First-principles data

| Compound | Space group | System | Theory | Remark | Result |
|---|---|---|---|---|---|
| LaAgOS | Cmme | on the lattice of LaAuOS | PBEsol+U | - | calculated smallest valence-to-conduction band gap at the same k-point 1.705 eV |
| BaFeSeO₆ | #149 | - | PBE0 | - | net magnetization 0.22 μB per atom |
| NaAgF₆ | #148 | under uniaxial strain of -1% in the [11̄00] direction | PBEsol | - | calculated energy band gap 1.67 eV |
| Sr₂AgAuCu₂Si₄ | #21 | - | MACE-MPA-0 (machine-learned potential) | - | polycrystalline shear wave velocity 2.550 km/s; θ_D from elastic constants 316.3 K |
| SnSi₇ | #121 | - | GLLB-SC | - | calculated smallest valence-to-conduction band gap at the same k-point 0.998 eV |
| IrTaO₄ | #109 | - | SevenNet-l3i5 (machine-learned potential) | - | bulk modulus 249 GPa |
| SrMgPd₂Zn | #119 | - | HSE06 | doubtful: it includes the strain energy of another functional's geometry | E_f -0.66 eV/atom |
| NbWSbP | #44 | - | r2SCAN | - | volumetric mass density 9.974 g/cm3; ⟨d_NN⟩ 2.551 Å; length of lattice vector a 3.431 Å; b lattice parameter 3.460 Å; lattice constant c 12.05 Å; average distance from the Sb site to its 6 nearest neighbors 2.760 Å |
| VAu4 | I4/mmm | +3% biaxial strain in the (001) plane | r2SCAN-L | - | cell volume per atom 17.3 Å³ per atom |
| TiWGeSi3 | P4mm | - | PET-OMAD-S (machine-learned potential) | - | elastic stiffness constant C44 150.5 GPa; Poisson's ratio (Voigt–Reuss–Hill average) 0.222; aggregate compressional wave velocity V_P 6.370 km/s; polycrystalline shear wave velocity 3.806 km/s; θ_D from elastic constants 520.2 K |
| Al₂PAs | #115 | under uniaxial strain of +2.4% in the [001] direction | PBEsol | - | ΔE vs. the undeformed cell 3.078 meV/atom; applied uniaxial stress (σ > 0 for tension) 1.961 GPa |
| Mn₃PdC | #221 | - | HSE06 | not the ground state | calculated energy band gap 0.00 eV |
| Hf₃S₂Se₃Te | #156 | - | HSE12s+SOC | - | calculated energy band gap 0.00 eV |
| TaMo₃Se₇Te | #156 | P = 3 GPa | r2SCAN+D3(BJ) | - | DOS within ~0.4 eV of E_F 0.216 states/eV per atom |
| In4C2SSe | I-4 | - | r2SCAN | - | E_f 0.01 eV/atom |
| CaGe | #63 | under biaxial strain of +3% in the (001) plane | MACE-MPA-0 (machine-learned potential) | - | lowest optical-branch frequency at the BZ center (negative for an imaginary mode) 70.20 cm-1 |
| SrAu₂AlSn | #44 | - | PBEsol | - | θ_D from elastic constants 179.5 K |
| Al₄P₂AsSb | #25 | - | PBEsol | - | aggregate compressional wave velocity V_P 6.149 km/s; polycrystalline shear wave velocity 3.433 km/s; θ_D from elastic constants 399.8 K |
| CaInF₆ | #225 | - | HSE06 | - | DOS within ~0.2 eV of E_F 1.356 states/eV per atom; polycrystalline shear modulus in the Voigt-Reuss-Hill approximation 10.19 GPa; Hill Young's modulus E_H 28.71 GPa; elastic stiffness constant C11 114.4 GPa; elastic stiffness constant C12 21.07 GPa; elastic stiffness constant C44 0.76 GPa |
| MgCd₂Hg₂Se₅ | #160 | - | r2SCAN | - | E_f -0.69 eV/atom |
| SrMgGa₄ | #187 | - | HISS | - | cell volume per atom 21.1 Å³ per atom |
| AlInTe₂ | #123 | - | HSE06 | - | cell volume per atom 27.4 Å³ per atom |
| KNa₂VO₄ | #121 | P = 5 GPa | LDA+U | - | lowest optical-branch frequency at the BZ center (negative for an imaginary mode) 149.6 cm-1 |
| Sn₂Pt₂S₂Te₅Se | #8 | - | PBEsol | doubtful | length of lattice vector a 11.09 Å |
| Ga₃InP₃Sb | #38 | - | GFN1-xTB (tight binding) | - | cell volume per atom 24.4 Å³ per atom |
| BaAuInGa₂ | #44 | - | PBEsol | - | aggregate compressional wave velocity V_P 3.425 km/s; polycrystalline shear wave velocity 1.826 km/s; θ_D from elastic constants 211.6 K |
| alpha-Ti | - | under uniaxial strain of -0.5% in the [112̄0] direction | HSE06 | - | DOS within ~0.2 eV of E_F 0.564 states/eV per atom; average Fermi velocity 4.202 10⁵ m/s; ΔE vs. the undeformed cell 0.185 meV/atom; applied uniaxial stress (σ > 0 for tension) -0.750 GPa |
| Nb₃Cu | #223 | - | WC | - | DOS within ~0.2 eV of E_F 1.404 states/eV per atom |
| ScPdAuZn | #216 | - | LAK | - | DOS within ~0.2 eV of E_F 0.471 states/eV per atom; average Fermi velocity 7.181 10⁵ m/s |
| Ni4NbWAl6 | C2/m | on the lattice of Ti4NbWAl6 | PBEsol | doubtful: the average over energy may be far from the value at the Fermi level itself, and can even change the other way | DOS within ~0.4 eV of E_F 0.682 states/eV per atom |
| RhGaS | #31 | - | r2SCAN | - | cell volume per atom 16.2 Å³ per atom |
| PtAg3 | Pm-3m | -1% biaxial strain in the (111) plane | HSE06 | - | calculated energy band gap 0.00 eV |